DFT results

bare Ru(0001) surface relative to the AlN(0001) surface with NH₂ on three quarters of its outermost Al atoms and NH₃ on the remainder, initial uptake of tricarbonyl(trimethylenemethane)ruthenium after the inhibitor butylphosphonic acid (100 Pa; a full layer wherever it stays), precursor at 10 Pa
functional: transition-state theory on optB88-vdW//r2SCAN+rVV10 (no better than guessing on published processes)
remark: r2SCAN+rVV10 missed its lab check on sticking probabilities; first steps on ideal surfaces, not a film's selectivity; this approach missed its lab check on selectivity; uptake on AlN may be too low; uptake on Ru(0001) is rough
log10 uptake rate on Ru(0001) minus log10 uptake rate on AlN at 150 °C: -47.6
log10 uptake rate on Ru(0001) minus log10 uptake rate on AlN at 250 °C: -38.8